Simulation summary

monoclinic Ti3V2N4 (C2/m, monoclinic), at 4 GPa by PET-OMAD-S (machine-learned potential) → shear modulus (VRH average) 150.6 GPa, E_VRH 378.4 GPa, ν (Hill average) 0.257, longitudinal wave velocity of the polycrystalline aggregate 8.910 km s⁻¹, polycrystalline transverse sound velocity 5.099 km s⁻¹, θD from elastic constants 793.5 K
tetragonal MgZrHg (P4/nmm, tetragonal) by GGA-PBEsol (remark: doubtful) → shear modulus (VRH average) 39.45 GPa, polycrystalline transverse sound velocity 2.156 km s⁻¹, θD from elastic constants 261.4 K
rhombohedral Co4Mn3 (R-3m, rhombohedral) by SevenNet-l3i5 (machine-learned potential) → shear modulus (VRH average) 94.78 GPa, E_VRH 258.7 GPa, elastic stiffness c11 554.9 GPa, elastic stiffness c12 306.8 GPa, elastic stiffness c13 173.4 GPa, elastic stiffness c33 483.9 GPa
L12 PdCu3 (Pm-3m) by HSE → shear modulus (VRH average) 41.36 GPa, E_VRH 113.0 GPa, elastic stiffness c11 163.9 GPa, elastic stiffness c12 128.3 GPa, elastic stiffness c44 71.99 GPa, ν (Hill average) 0.366
HgZn2S2Se (R3m) by Stillinger-Weber (force field) → shear modulus (VRH average) 25.85 GPa, E_VRH 69.72 GPa, elastic stiffness c11 107.4 GPa, elastic stiffness c12 58.08 GPa, elastic stiffness c13 58.71 GPa, elastic stiffness c33 126.4 GPa
trigonal Cd5MgSe4Te2 (P3m1, trigonal) by GGA-PBEsol → shear modulus (VRH average) 14.25 GPa, E_VRH 38.81 GPa, elastic stiffness c11 67.10 GPa, elastic stiffness c12 39.51 GPa, elastic stiffness c13 33.69 GPa
orthorhombic Mo3Rh4Ir (Cmm2, orthorhombic) by PET-OMat-S (machine-learned potential) → shear modulus (VRH average) 115.6 GPa, E_VRH 301.5 GPa, ν (Hill average) 0.304, longitudinal wave velocity of the polycrystalline aggregate 5.710 km s⁻¹, polycrystalline transverse sound velocity 3.029 km s⁻¹, θD from elastic constants 411.5 K
tetragonal CoIr5Si3 (I-4m2, tetragonal) by PET-OMat-S (machine-learned potential) → shear modulus (VRH average) 43.47 GPa, E_VRH 122.5 GPa, elastic stiffness c11 281.6 GPa, elastic stiffness c12 238.3 GPa, elastic stiffness c13 155.8 GPa, elastic stiffness c33 370.2 GPa
trigonal Nb3W2Mo4 (P-3m1, trigonal) by GGA-PBEsol → shear modulus (VRH average) 111.8 GPa, E_VRH 293.2 GPa, elastic stiffness c11 405.5 GPa, elastic stiffness c12 174.4 GPa, elastic stiffness c13 202.4 GPa, elastic stiffness c33 361.6 GPa
Fe2Mn (Immm) by MEAM (force field) (remark: not the ground state) → shear modulus (VRH average) 43.48 GPa, E_VRH 118.8 GPa, ν (Hill average) 0.366, longitudinal wave velocity of the polycrystalline aggregate 5.174 km s⁻¹, polycrystalline transverse sound velocity 2.379 km s⁻¹, θD from elastic constants 348.5 K
trigonal ZrTa2SiC4 (P3m1, trigonal) by PET-MAD-S 1.6 (machine-learned potential) → shear modulus (VRH average) 85.03 GPa, E_VRH 222.0 GPa, elastic stiffness c11 307.9 GPa, elastic stiffness c12 117.0 GPa, elastic stiffness c13 143.0 GPa, elastic stiffness c33 289.0 GPa
Ga5PSb4 (I-4), at 3 GPa by GGA-PBEsol → shear modulus (VRH average) 36.07 GPa, E_VRH 92.53 GPa, elastic stiffness c11 111.6 GPa, elastic stiffness c12 46.48 GPa, elastic stiffness c13 54.39 GPa